Calculated properties

[GGA-PBE] Cs₂CaYbF₆ (Fm3̄m): magnetic moment = 0.00 Bohr magnetons per atom
[optB86b-vdW] HgSnF7 (P1) (remark: the magnetic order is undecided): magnetic moment = 0.11 Bohr magnetons per atom
[GGA-PBE] KI (Fm3̄m): magnetic moment = 0.00 Bohr magnetons per atom
[r²SCAN] TiBeP (Pnma): magnetic moment = 0.00 Bohr magnetons per atom
[GGA-PBE] Cs₂Tl₂Bi (Cmce): magnetic moment = 0.00 Bohr magnetons per atom
[rev-vdW-DF2] GeI4 (I-43m): magnetic moment = 0.00 Bohr magnetons per atom
[r²SCAN] NaAl₂OF₅ (P4/mmm): magnetic moment = 0.00 Bohr magnetons per atom
[r²SCAN] RbLa₃O₄Br₂ (P4/mmm): magnetic moment = 0.00 Bohr magnetons per atom
[r²SCAN] CdZn3Se4 (P-43m): magnetic moment = 0.00 Bohr magnetons per atom
[r²SCAN] WMoNi2Ir2 (Pmma): magnetic moment = 0.00 Bohr magnetons per atom
[r2SCAN+D4] Al₂Si₂O₅(OH)₄ (P1): magnetic moment = 0.00 Bohr magnetons per atom
[r²SCAN] VRh₃Ge₂ (P2₁/m): magnetic moment = 0.00 Bohr magnetons per atom
[r2SCAN+D4] (SF₃)(BF₄) (R3m): magnetic moment = 0.00 Bohr magnetons per atom
[HSE06+D3] Ta₂CS₂ (R3̄m): magnetic moment = 0.00 Bohr magnetons per atom
[r²SCAN] Rb3LaF6 (R3): magnetic moment = 0.00 Bohr magnetons per atom
[r2SCAN+rVV10] LiTaMoO6 (P42nm): magnetic moment = 0.00 Bohr magnetons per atom